Calculated properties

Q: What does rev-vdW-DF2 give for the reaction SiCl2* → SiCl* + Cl* on Ni(111) (remark: not checked against measurements)?
A: The reaction energy with each species adsorbed separately is -0.58 eV.

Q: What does ωB97M-V//r²SCAN+rVV10 give for the reaction Mo(CO)6 → MoC6O6(NH2)* (in which the surface's Si-N bond parts, with what it took from the surface in brackets) on a-Si3N4 slab terminated by NH2 (4.3 nm⁻²) and NH (4.3 nm⁻²) (cell footprint 1.16 nm²) (remark: not checked against measurements; its edge-sharing tetrahedra may be unusually reactive; one patch of a glass that a learned potential made; the slab has a lower form)?
A: The ΔE_rxn (separated reactants → adsorbed products, surface annealed) is -0.43 eV.

Q: What does RPBE//rev-vdW-DF2 give for the reaction Ti(CH3CH(CH3)O)N* + H* → TiN* + CH3CH(CH3)OH* on N/Ti-terminated TiN(100) (remark: this method puts whole depositions too far uphill)?
A: The reaction energy with each species adsorbed separately is 1.31 eV.

Q: What does RPBE//r²SCAN+rVV10 give for the reaction O-GaEt2* → O-GaHEt* + CH2=CH2 (β-hydride elimination; following O-H* + GaEt3 → O-GaEt2* + C2H6; the grafted Ga is bonded to one O and one OH of the surface) on hydroxylated (101) surface of α-cristobalite SiO2, 4.9 OH nm⁻², all single silanols (cell cross-section 1.63 nm² parallel to the surface) (remark: not checked against measurements)?
A: The reaction energy with products at infinite separation is 1.11 eV, the energy change of reaction to the separated products at the most favorable site identified is 0.83 eV, the pre-desorption reaction energy (to adsorbed products) is 1.11 eV and the energy cost of desorbing the gaseous product from the surface is 0.00 eV.